Compound & Space group & Case & Theory & Result \\
\hline
Zn₂Mn₂SeTe₃ & P3m1, No. 156 & on the lattice of Cd2Mn2SeTe3 & GGA-PBE & mean distance to the nearest neighbour 2.735 Å; mean distance from the Zn site to its first shell of neighbours 3.023 Å \\
ordered Ga₀.₇₅Al₀.₂₅N & Pm, No. 6 & -2.25% biaxial strain in the (001) plane, other dimensions held & GGA-PBE & mean distance to the nearest neighbour 1.907 Å; shortest distance from Al to its first shell of neighbours 1.878 Å; longest distance from Al to its first shell of neighbours 1.888 Å \\